DFT results

| compound | case | method | magnetic moment [μB per atom] |
|---|---|---|---|
| CuAl2-type FeSn2 | (001) biaxial strain, ε = -0.8% | PBEsol | 0.45 |